Ge–Ge bond cleavage in GeH2(GeH3)-GeH3 (Ge cluster model) by H2O, assisted by H3PO4, in aqueous solution, direct reaction in 1 M etchant without forming an adduct, 3 extra explicit solvent waters / r²SCAN-D4/SMD//B3LYP-D4 (remark: this method missed its lab check; in ωB97M-V/SMD it lies below a neighboring minimum, so is no barrier from that side) / TS2 free energy referenced to the free reactants (H-transfer step, T = 25 °C): 148.1 kJ/mol
the aqueous cleavage of the Si-Ge bond of SiH2(GeH3)-GeH3 (a cluster model of SiGe) by H2F3⁻, 3 further explicit waters, etchant at 1 mol/L, associative path / LC-ωPBE-D3(BJ)/SMD//B3LYP-D4 (remark: this method missed its lab check; no saddle was found, so a constrained structure stands in for it) / ΔG_TS2 relative to the free reactants (Si-Ge breaking, T = 25 °C): 112.2 kJ/mol
Si–O bond-breaking step in the wet etching of SiO2 (modeled by the Si(OH)3-OSi(OH)3 cluster) by aqueous HF with H3PO4, reactants plus 3 explicit H2O, preformed etchant complex conc. 1 M, associative mechanism / r²SCAN-D4/SMD//B3LYP-D4 (remark: this method missed its lab check; in ωB97M-V/SMD it lies below a neighboring minimum, so is no barrier from that side) / TS2 free energy referenced to the free reactants (H-transfer step, T = 25 °C): 20.8 kJ/mol
breaking of the Si-N bond in a cluster model of SiCN, Si(CH3)(NH2)2-NHSiH3, by HF with H3O⁺ participation in the aqueous phase, reactants plus 3 explicit H2O, preformed etchant complex conc. 1 M, associative mechanism / ωB97M-V/C-PCM//B3LYP-D4 (remark: this method missed its lab check; in ωB97M-V/SMD it lies below a neighboring minimum, so is no barrier from that side) / G(TS2, 2 H transfers) − G(separated reactants) at 25 °C: -56.4 kJ/mol / Gibbs free energy of TS3 (H transfer) relative to the separated reactants at 25 °C: -56.4 kJ/mol
cleavage of the Si–Ge bond by H3PO4 in water for the SiH2(GeH3)-GeH3 cluster model of SiGe, direct reaction in 1 M etchant without forming an adduct, 3 extra explicit solvent waters / LC-ωPBE-D3(BJ)/SMD//B3LYP-D4 (remark: this method missed its lab check; in ωB97M-V/SMD it lies below a neighboring minimum, so is no barrier from that side) / TS2 free energy referenced to the free reactants (H-transfer step, T = 25 °C): 115.9 kJ/mol
aqueous reaction in which HF breaks the Ge-Ge bond of the Ge model cluster GeHF2-GeH3, with 3 extra explicit water molecules and 1 M etchant, via an associative route / ωB97M-V/SMD//B3LYP-D4 (remark: this method missed its lab check; the vibrations don't confirm a saddle) / relative Gibbs energy of TS2 (Ge-Ge cleavage, 25 °C, separated reactants = 0): 161.4 kJ/mol
Ge-O hydrolysis step in acidic wet etching of GeO2 (modeled by the GeCl2(OH)-OGeH3 cluster) with aqueous H3O⁺, with 3 extra explicit water molecules and 1 M etchant, via an associative route / r²SCAN-D4/SMD//B3LYP-D4 (remark: this method missed its lab check; in ωB97M-V/SMD it lies below a neighboring minimum, so is no barrier from that side) / TS2 free energy referenced to the free reactants (H-transfer step, T = 25 °C): 39.8 kJ/mol / Gibbs free energy of TS3 (H transfer) relative to the separated reactants at 25 °C: 38.6 kJ/mol
the aqueous cleavage of the Si-O bond of Si(OSiH3)F2-OSiH3 (a cluster model of SiO2) by water (helped by H3PO4), 3 further explicit waters, etchant at 1 mol/L, associative path / PBE0-D3(BJ)/SMD//B3LYP-D4 (remark: this method missed its lab check; in ωB97M-V/SMD it lies below a neighboring minimum, so is no barrier from that side) / TS2 free energy referenced to the free reactants (H-transfer step, T = 25 °C): 41.9 kJ/mol / Gibbs free energy of TS3 (H transfer) relative to the separated reactants at 25 °C: 42.8 kJ/mol / ΔG(TS4) vs. separated reactants (Si–O cleavage, 25 °C): 55.8 kJ/mol
aqueous cleavage of the Ge-H bond of GeH(GeH3)2-H (a cluster model of germanium) by water (helped by ethylenediamine), with 3 extra explicit water molecules and 1 M etchant, via an associative route / LC-ωPBE-D3(BJ)/SMD//B3LYP-D4 (remark: this method missed its lab check; no saddle was found, so a constrained structure stands in for it) / ΔG_TS2 relative to the free reactants (Ge-H breaking, T = 25 °C): 151.0 kJ/mol
Si-Si bond scission by HF2⁻(aq) in Si(OSiH3)(SiH3)2-SiH3 (a molecular model of Si under native oxide), direct reaction in 1 M etchant without forming an adduct, 3 extra explicit solvent waters / LC-ωPBE-D3(BJ)/SMD//B3LYP-D4 (remark: this method missed its lab check; in ωB97M-V/SMD it lies below a neighboring minimum, so is no barrier from that side) / G(TS2, 2 H transfers) − G(separated reactants) at 25 °C: 92.8 kJ/mol
H2O2-mediated Mo–O bond scission in the MoO3 model cluster MoO2(OH)-OMoO2OH in water without cleavage of the etchant's O–O bond, 3 added explicit waters, c(etchant) = 1 mol/L, via initial addition of the new group to the metal / r²SCAN-D4/SMD//B3LYP-D4 (remark: this method missed its lab check; in ωB97M-V/SMD it lies below a neighboring minimum, so is no barrier from that side; includes the metal's uptake of water; the metal may hold too few waters; forms with a further bridge, which can be much lower, were left out) / TS2 free energy referenced to the free reactants (H-transfer step, T = 25 °C): 5.5 kJ/mol
the aqueous cleavage of the Si-O bond of Si(OSiH3)2(OH)-OSiH3 (a cluster model of SiO2) by HF, 3 further explicit waters, etchant at 1 mol/L, associative path / r²SCAN-D4/SMD//B3LYP-D4 (remark: this method missed its lab check; in ωB97M-V/SMD it lies below a neighboring minimum, so is no barrier from that side) / TS2 free energy referenced to the free reactants (H-transfer step, T = 25 °C): 38.2 kJ/mol / G(TS3, Si-O breaking) − ΣG(isolated reactants) at 25 °C: 44.4 kJ/mol
aqueous cleavage of the Si-O bond of Si(CH=CH2)(OH)2-OSiH3 (a cluster model of a low-k film or a silane's monolayer) by HF, with 3 extra explicit water molecules and 1 M etchant, via an associative route / LC-ωPBE-D3(BJ)/SMD//B3LYP-D4 (remark: this method missed its lab check; in ωB97M-V/SMD it lies below a neighboring minimum, so is no barrier from that side) / TS2 free energy referenced to the free reactants (H-transfer step, T = 25 °C): 45.7 kJ/mol / G(TS3, Si-O breaking) − ΣG(isolated reactants) at 25 °C: 44.1 kJ/mol
Si–O bond scission in aqueous SiF3-OSiH3, a molecular model of SiO2, by H2O with the aid of NH3, with 3 extra explicit water molecules and 1 M etchant, via an associative route / PBE0-D3(BJ)/SMD//B3LYP-D4 (remark: this method missed its lab check; in ωB97M-V/SMD it lies below a neighboring minimum, so is no barrier from that side) / G(TS2, 2 H transfers) − G(separated reactants) at 25 °C: -0.9 kJ/mol / relative Gibbs energy of transition state 5 (Si–O scission, 25 °C, separated reactants = 0): 9.5 kJ/mol
the aqueous cleavage of the Si-N bond of SiF3-NHSiH3 (a cluster model of silicon nitride) by acetic acid, 3 further explicit waters, etchant at 1 mol/L, associative path / ωB97M-V/C-PCM//B3LYP-D4 (remark: this method missed its lab check; in ωB97M-V/SMD it lies below a neighboring minimum, so is no barrier from that side) / TS2 free energy referenced to the free reactants (H-transfer step, T = 25 °C): 21.9 kJ/mol / Gibbs free energy of TS3 (H transfer) relative to the separated reactants at 25 °C: 24.5 kJ/mol
aqueous Si–N cleavage of the Si(OH)3-N(SiH3)2 cluster model of SiN_x with water as the reactant and H3PO4 as the promoter, with 3 extra explicit water molecules and 1 M etchant, via an associative route / ωB97M-V/C-PCM//B3LYP-D4 (remark: this method missed its lab check; in ωB97M-V/SMD it lies below a neighboring minimum, so is no barrier from that side) / TS2 free energy referenced to the free reactants (H-transfer step, T = 25 °C): 47.5 kJ/mol / G(TS3, Si-N breaking) − ΣG(isolated reactants) at 25 °C: 39.0 kJ/mol
breaking of the Ge-O bond in a cluster model of GeO2, GeCl3-OGeH3, by HF with H3O⁺ participation in the aqueous phase, reactants plus 3 explicit H2O, preformed etchant complex conc. 1 M, associative mechanism / ωB97M-V/C-PCM//B3LYP-D4 (remark: this method missed its lab check; in ωB97M-V/SMD it lies below a neighboring minimum, so is no barrier from that side) / TS2 free energy referenced to the free reactants (H-transfer step, T = 25 °C): 46.5 kJ/mol
the aqueous cleavage of the Sn-O bond of Sn(OH)2F-OSn(OH)3 (a cluster model of SnO2) by HF with H3O⁺, 3 further explicit waters, etchant at 1 mol/L, its parts already together, a path on which the metal first binds the new group / r²SCAN-D4/SMD//B3LYP-D4 (remark: this method missed its lab check; in ωB97M-V/SMD it lies below a neighboring minimum, so is no barrier from that side; includes the metal's uptake of water; the metal may hold too few waters; forms with a further bridge, which can be much lower, were left out) / G(TS2, 2 H transfers) − G(separated reactants) at 25 °C: -116.0 kJ/mol
aqueous cleavage of the Si-O bond of Si(OH)2-O in the ring Si(OH)2O(SiH2O)4 (a cluster model of SiO2) by water, associative pathway in pure water, 3 extra explicit H2O / ωB97M-V/C-PCM//B3LYP-D4 (remark: this method missed its lab check; in ωB97M-V/SMD it lies below a neighboring minimum, so is no barrier from that side) / G(TS2, 2 H transfers) − G(separated reactants) at 25 °C: 87.8 kJ/mol / Gibbs free energy of TS3 (H transfer) relative to the separated reactants at 25 °C: 79.2 kJ/mol / ΔG(TS4) vs. separated reactants (Si–O cleavage, 25 °C): 70.9 kJ/mol
Si–N bond scission in aqueous Si(OH)3-N(CH3)2, a molecular model of SiCN, by H2O with the aid of H3PO4, with 3 extra explicit water molecules and 1 M etchant, via an associative route / LC-ωPBE-D3(BJ)/SMD//B3LYP-D4 (remark: this method missed its lab check; in ωB97M-V/SMD it lies below a neighboring minimum, so is no barrier from that side) / TS2 free energy referenced to the free reactants (H-transfer step, T = 25 °C): -18.8 kJ/mol
rupture of the Si–N bond of Si(NHSiH3)2F-NHSiH3 (a model cluster for silicon nitride) by a water molecule with the aid of ethane-1,2-diamine in aqueous solution, with 3 extra explicit water molecules and 1 M etchant, via an associative route / ωB97M-V/C-PCM//B3LYP-D4 (remark: this method missed its lab check; in ωB97M-V/SMD it lies below a neighboring minimum, so is no barrier from that side) / TS2 free energy referenced to the free reactants (H-transfer step, T = 25 °C): 29.2 kJ/mol
oxidation of the Si–H bond in Si(OH)F2-H by peracetic acid in aqueous solution, multistep oxidation in 1 M etchant with 3 extra explicit solvent waters / PBE0-D3(BJ)/SMD//B3LYP-D4 (remark: this method missed its lab check; in ωB97M-V/SMD it lies below a neighboring minimum, so is no barrier from that side) / TS2 free energy referenced to the free reactants (H-transfer step, T = 25 °C): 33.4 kJ/mol
Si–Ge bond scission in aqueous Si(GeH3)(OH)2-GeH3, a molecular model of SiGe, by H2O with the aid of HF, direct reaction in 1 M etchant without forming an adduct, 3 extra explicit solvent waters / LC-ωPBE-D3(BJ)/SMD//B3LYP-D4 (remark: this method missed its lab check; in ωB97M-V/SMD it lies below a neighboring minimum, so is no barrier from that side) / G(TS2, 2 H transfers) − G(separated reactants) at 25 °C: 82.0 kJ/mol
water attack on cluster-modeled GaP (Ga(OH)2(H2O)-PH2) with Ga-P bond rupture in aqueous solution, extra explicit H2O: 6, medium: pure water, reaction: hydrolysis / ωB97M-V/C-PCM//B3LYP-D4 (remark: this method missed its lab check; in ωB97M-V/SMD it lies below a neighboring minimum, so is no barrier from that side; includes the metal's uptake of water; the metal may hold too few waters) / ΔG_TS2 relative to the free reactants (Ga-P breaking, T = 25 °C): -1.9 kJ/mol
the aqueous cleavage of the Si-O bond of Si(OSiH3)F2-OSiH3 (a cluster model of SiO2) by HF, 3 further explicit waters, etchant at 1 mol/L, associative path / DLPNO-CCSD(T)/CBS//B3LYP-D4 plus ωB97M-V/SMD solvation (remark: this method missed its lab check; in ωB97M-V/SMD it lies below a neighboring minimum, so is no barrier from that side) / TS2 free energy referenced to the free reactants (H-transfer step, T = 25 °C): 41.0 kJ/mol
Ge–O bond cleavage in Ge(OH)3-OGe(OH)3 (GeO2 cluster model) by HF2⁻ and NH4⁺ in aqueous solution, reactants plus 3 explicit H2O, preformed etchant complex conc. 1 M, associative mechanism / LC-ωPBE-D3(BJ)/SMD//B3LYP-D4 (remark: this method missed its lab check; in ωB97M-V/SMD it lies below a neighboring minimum, so is no barrier from that side) / TS2 free energy referenced to the free reactants (H-transfer step, T = 25 °C): 10.7 kJ/mol
Si–N bond scission by aqueous HF/H3PO4 in the SiN_x model cluster Si(NH2)3-NH2, reactants plus 3 explicit H2O, preformed etchant complex conc. 1 M, associative mechanism / LC-ωPBE-D3(BJ)/SMD//B3LYP-D4 (remark: this method missed its lab check; in ωB97M-V/SMD it lies below a neighboring minimum, so is no barrier from that side) / TS2 free energy referenced to the free reactants (H-transfer step, T = 25 °C): -95.7 kJ/mol
aqueous cleavage of the Zn-O bond of Zn(OH)(H2O)2-OIn(OH)2(H2O) (a cluster model of an oxide of In, Ga, Zn or Sn, such as IGZO or ITO) by oxalic acid, 3 added explicit waters, c(etchant) = 1 mol/L, via initial addition of the new group to the metal / ωB97M-V/C-PCM//B3LYP-D4 (remark: this method missed its lab check; the vibrations don't confirm a saddle; includes the metal's uptake of water; the metal may hold too few waters; forms with a further bridge, which can be much lower, were left out) / Gibbs free energy of TS2 (Zn–O bond formation) relative to the separated reactants at 25 °C: -64.3 kJ/mol
the aqueous cleavage of the Si-Si bond of SiH2(SiH3)-SiH3 (a cluster model of silicon) by HF2⁻, 3 further explicit waters, etchant at 1 mol/L, associative path / LC-ωPBE-D3(BJ)/SMD//B3LYP-D4 (remark: this method missed its lab check; no saddle was found, so a constrained structure stands in for it) / relative Gibbs energy of TS2 (Si-Si cleavage, 25 °C, separated reactants = 0): 128.0 kJ/mol
breaking in water of the indium–oxygen bond of In(OH)2(H2O)-OIn(OH)2(H2O), a cluster mimicking In2O3, by NH2OH binding through its own oxygen, 3 added explicit waters, c(etchant) = 1 mol/L, via initial addition of the new group to the metal / LC-ωPBE-D3(BJ)/SMD//B3LYP-D4 (remark: this method missed its lab check; in ωB97M-V/SMD it lies below a neighboring minimum, so is no barrier from that side; includes the metal's uptake of water; the metal may hold too few waters; forms with a further bridge, which can be much lower, were left out) / TS2 free energy referenced to the free reactants (H-transfer step, T = 25 °C): -34.1 kJ/mol
Si–N bond scission by aqueous HF/H3PO4 in the SiN_x model cluster Si(NH2)2F-NHSiH3, reactants plus 3 explicit H2O, preformed etchant complex conc. 1 M, associative mechanism / LC-ωPBE-D3(BJ)/SMD//B3LYP-D4 (remark: this method missed its lab check; in ωB97M-V/SMD it lies below a neighboring minimum, so is no barrier from that side) / TS2 free energy referenced to the free reactants (H-transfer step, T = 25 °C): -59.1 kJ/mol
the aqueous cleavage of the B-O bond of B(OH)2-OSi(OH)3 (a cluster model of borosilicate glass) by acid hydrolysis with H3O⁺, 3 further explicit waters, etchant at 1 mol/L, associative path / ωB97M-V/C-PCM//B3LYP-D4 (remark: this method missed its lab check; in ωB97M-V/SMD it lies below a neighboring minimum, so is no barrier from that side; probably too high, as the hydronium must stay beside the bond) / TS2 free energy referenced to the free reactants (H-transfer step, T = 25 °C): 66.7 kJ/mol